Calculated properties

HSE06 gives AsCuSe(100) (Pnma) (17.4 Å slab) an ionization potential of 4.7 eV. HLE17 gives CSc2Se(11-20) (R3m) (5.6 Å slab) an ionization potential of 4.6 eV. LDA predicts that BaGeNi(010) (Pnma) (4.2 Å slab) has an ionization potential of 2.8 eV. TASK predicts that the (10-10) surface of InSbSe2 (R-3m) (9.6 Å film) has an ionization potential of 4.2 eV. r2SCAN+D3(BJ)-ATM predicts that the (11-20) surface of Na2TiTeO6 (R-3) (8.1 Å film) has an ionization potential of 7.1 eV. HSE06 predicts that CdO3Sr2(001) (Immm) (10.4 Å slab) has an ionization potential of 3.4 eV. mBEEF predicts that ordered Cd0.5Hg0.5Se(010) (Cm) (10.8 Å slab) has an ionization potential of 5.9 eV. rMS-RPBEl gives HgMgS4Zn2(11-20) (R3m) (9.8 Å slab) an ionization potential of 5.6 eV. HSE06 gives the (010) surface of InGaAlP3 (Cc) (17.8 Å film) an ionization potential of 5.8 eV. optB88-vdW predicts that Al2As5GaIn2(100) (C2) (18.5 Å slab) has an ionization potential of 4.7 eV. HSE06+D3 gives an isolated sheet of HfS4Sn (Pmc21) (1 layer thick) an ionization potential of 7.3 eV. HSE06 gives Ca2GeS4(001) (Fddd) (11.3 Å slab) an ionization potential of 6.8 eV. LDA predicts that a neutral Se-on-Sn antisite (next to 5 S and 1 Se) in a sheet of Sn3S4Se2 (27-atom cell) has an ionization potential of 6.4 eV. MVS predicts that Ag2RaSe4Si(100) (I222) (10.3 Å slab) (remark: doubtful: the cells may differ in a second way, such as a distortion that only some of them made, so their differences needn't come from the stated change) has an ionization potential of 5.1 eV. optPBE-vdW predicts that the (100) surface of Sr2HfS4 (Pbam) (14.6 Å film) has an ionization potential of 5.4 eV. HISS gives a (110)-cut slab of O2RbSc (approximately 10 Å thick, indexed in the unit cell of the ordered structure) an ionization potential of 5.7 eV. HSE06 predicts that the (010) surface of BaSr2RhO5 (Immm) (5.9 Å film) has an ionization potential of 4.1 eV. rVV10 predicts that an isolated sheet of Ga2InSe2Te (Cm) (1 layer thick) (remark: doubtful) has an ionization potential of 5.4 eV. r2SCAN predicts that the (010) surface of In3Ga2As3Sb2 (Imm2) (4.3 Å film) has an ionization potential of 4.7 eV. LDA gives the (010) surface of MnBiS2Cl (Pnma) (5.7 Å film) (remark: not the ground state) an ionization potential of 4.6 eV. EV93 gives the (010) surface of GaAl2As2Sb (Imm2) (6.2 Å film) an ionization potential of 4.4 eV. PBEsol+D3(BJ) predicts that the (010) surface of MgCd4Se2Te3 (Cm) (8.9 Å film) has an ionization potential of 5.5 eV. HSEsol gives Bi2Se3(0001) (R-3c) (6.5 Å slab) an ionization potential of 5.3 eV. HSE06 predicts that As2Ga3In2N3(010) (Cm) (7.2 Å slab) has an ionization potential of 5.5 eV.